First-principles data

HSE06-D3(BJ)//r2SCAN+rVV10 predicts that the reaction O-Zr(NEtMe)3* + H → O-Zr(NEtMe)2(NMeCHMe)* + H2 (hydrogen abstraction by a radical; following O-H* + Zr(NEtMe)4 → O-Zr(NEtMe)3* + HNEtMe; the grafted Zr is bonded to one O and one OH of the surface) on α-cristobalite SiO2(101) with 4.9 single silanols per nm² (1.63 nm² cell) has a theoretical HOMO–LUMO gap of the thin slab before reaction (including surface states) of 4.36 eV, an E_HOMO (slab, vs. vacuum, before reaction) of -5.38 eV, an E_LUMO − E_vac of the slab before reaction of -1.03 eV, a theoretical E_gap (thin slab, incl. surface states, after reaction, any gas product removed) of 2.14 eV, an E_HOMO − E_vac of the slab after the reaction step with any gaseous product removed of -3.48 eV and a lowest unoccupied eigenvalue of the final-state slab (E_vac = 0, any gas-phase product removed) of -1.33 eV.

HSE06-D3(BJ)//r2SCAN+rVV10 gives the etch step *Al + *NH2 + HF(g) → *Al-F + NH3(g) (HF turning NH2 into NH3; once the site has reacted with 1 HF) on AlN(10-10), with one F on each top Al and one H on each top N (0.93 nm² cell) (remark: the saddle covers only a later part of the step) a theoretical thin-slab band gap including surface states at the transition state of 5.46 eV.

HSE06-D3(BJ)//r2SCAN+rVV10 predicts that the etch step (*Ge)3GeH + Br2(g) → (*Ge)2GeHBr + *GeBr (Br2 breaking the Ge-Ge back bond) on Ge(111), with one H on each top Ge atom (1.25 nm² cell) (remark: its k-points omit Γ, so the gap may be too wide) has a theoretical HOMO–LUMO gap of the thin slab before the step, including surface states of 1.82 eV, a HOMO level of the slab before the etch step (E_vac = 0) of -4.86 eV and a vacuum-aligned LUMO level of the starting slab of -3.04 eV.

HSE06-D3(BJ)//r2SCAN+rVV10 predicts that the etch step (*N)2ZrF2 + HF(g) → (*N)ZrF3 + *NH (HF breaking the Zr-N back bond; once the site has reacted with 1 HF; Zr in place of the reacting Si atom; the site also has a dative bond to *NH; the site also has a dative bond to *NH2) on β-Si3N4(0001) with 6.0 NH2 and 6.0 NH per nm² (1.50 nm² cell) (remark: the saddle covers only a later part of the step; the saddle may be that of another motion) has a theoretical thin-slab band gap including surface states at the transition state of 4.64 eV.

r2SCAN+rVV10 predicts that the etch step (*Ge)(*Si)(*SiH)GeF + HF(g) + H2O(g) → (*Si)(*SiH)GeF2 + *GeH + H2O(g) (HF breaking the Ge-Ge back bond, with H2O as the proton's relay) on (100) surface of Si0.5Ge0.5 in the 2×1 reconstruction with one H at each end of every dimer (Ge bound before reaction to one F (1.77 Å), two Si (2.40 and 2.47 Å) and another Ge (2.44 Å), of which the 2.44 Å bond breaks, 1.22 nm² in-plane cell) (remark: its k-points omit Γ, so the gap may be too wide; one random arrangement of the alloy) has a theoretical HOMO–LUMO gap of the thin slab before the step, including surface states of 1.64 eV and a theoretical gap between the highest occupied and lowest unoccupied levels of the thin slab, surface states included, after the step and loss of any gaseous product of 1.76 eV.

HSE06-D3(BJ)//r2SCAN+rVV10 predicts that the etch step (*Si)(*SiH)Si(OH)2 + H2O(g) + H2O(g) → (*SiH)Si(OH)3 + *SiH + H2O(g) (H2O breaking the Si-Si back bond, with a second H2O as the proton's relay; once the site has reacted with 1 H2O) on Si(110) surface with each topmost Si atom bonded to one H atom (1.25 nm² supercell) (remark: its k-points omit Γ, so the gap may be too wide) has a theoretical HOMO–LUMO gap of the thin slab before the step, including surface states of 2.48 eV, a HOMO level of the slab before the etch step (E_vac = 0) of -5.43 eV, a vacuum-aligned LUMO level of the starting slab of -2.95 eV, a theoretical gap between the highest occupied and lowest unoccupied levels of the thin slab, surface states included, after the step and loss of any gaseous product of 2.55 eV, a vacuum-referenced energy of the slab's highest occupied state after reaction and desorption of any volatile product of -5.41 eV and a lowest unoccupied orbital energy ε_LUMO of the slab relative to E_vac (post-step, any volatile product removed) of -2.86 eV.

r2SCAN+rVV10 predicts that the reaction O-H* + WF6 → O-WF5* + HF (first ligand exchange) on hydroxylated monoclinic HfO2(-111), with 2.3 terminal OH, 2.3 bridging OH and 2.3 H2O per nm² (1.31 nm² cell) has a theoretical HOMO–LUMO gap of the thin slab before reaction (including surface states) of 4.82 eV and a theoretical band gap of the thin slab at the transition state (surface states included) of 2.72 eV.

HSE06-D3(BJ)//r2SCAN+rVV10 predicts that the reaction O-H* + O-Al(iBu)2* → (O)2Al(iBu)* + isobutane (later ligand exchange; following O-H* + Al(iBu)3 → O-Al(iBu)2* + isobutane; the grafted Al is bonded to one O and one OH of the surface) on hydroxylated α-Al2O3(0001), with 15.3 bridging OH per nm² (1.37 nm² cell) has a theoretical HOMO–LUMO gap of the thin slab before reaction (including surface states) of 4.54 eV, an E_HOMO (slab, vs. vacuum, before reaction) of -5.69 eV, an E_LUMO − E_vac of the slab before reaction of -1.15 eV, a theoretical band gap of the thin slab at the transition state (surface states included) of 5.18 eV, a theoretical E_gap (thin slab, incl. surface states, after reaction, any gas product removed) of 4.79 eV and an E_HOMO − E_vac of the slab after the reaction step with any gaseous product removed of -5.66 eV.